Simulation summary

With r²SCAN, we obtain for a random substitutional alloy of Zn0.943Pb0.057Se (#216) a volume per atom of 23 Å^3/atom.